Computed values

ZnHgCd3Te5 (R3m)
functional: DFT-PBE
remark: without LO-TO splitting
maximum zone-center phonon frequency (no LO-TO splitting): 171 1/cm